Calculated properties

Crystal, Space group, Case, Theory, Result
monoclinic Al4NiPt4Ru3, "Cm, no. 8", "neutral Pt-on-Al antisite (next to 4 Pt and 3 Ru), 36-atom cell, chemical potentials of the pure elements", MACE-MPA-0 (machine-learned potential), defect formation enthalpy ΔHf 1.61 eV
(11-20) hexagonal NiLaSb surface, "P6_3/mmc, no. 194", film 4.4 angstroms in thickness, PBEsol+DMFT, long-time d-shell moment in the paramagnet (maximum over sites) 0.000 μB; largest instantaneous d-electron local moment 0.953 μB
Ga3Al3Sb2PAs3, Cm, "(010) surface, 18.4 Å film", PBEsol, E_surf 0.66 J/m²
WRh3Al2, P4/mmm, -, r2SCAN, elastic stiffness coefficient c33 378.1 GPa; elastic stiffness coefficient c44 162.3 GPa; polycrystalline Poisson's ratio ν (Hill average) 0.260; isotropic aggregate VP 6.274 km s⁻¹; transverse sound velocity vt of the polycrystalline aggregate 3.573 km s⁻¹; Debye temperature from elastic constants 494.9 K